Calculated properties

With transition-state theory on optB88-vdW//r²SCAN+rVV10 (no better than guessing on published processes), we obtain for the initial uptake of bis(acetylacetonato)dioxomolybdenum with no inhibitor on bare C54-TiSi2(001) versus amorphous Si3N4 with 4.3 NH2 and 4.3 NH per nm² (gas-phase precursor at a pressure of 10 Pa) (remark: r2SCAN+rVV10 missed its lab check on sticking probabilities; first steps on ideal surfaces, not a film's selectivity; one patch of a glass that a learned potential made; the slab has a lower form; this approach missed its lab check on selectivity; uptake on Si3N4 may be too low; uptake on TiSi2(001) may be too high) a decimal log of the ratio of uptake rates on TiSi2(001) and on Si3N4 at 150 °C of 0.1, a decimal log of the ratio of uptake rates on TiSi2(001) and on Si3N4 at 250 °C of 0.8 and a decimal log of the ratio of uptake rates on TiSi2(001) and on Si3N4 at 350 °C of 1.7.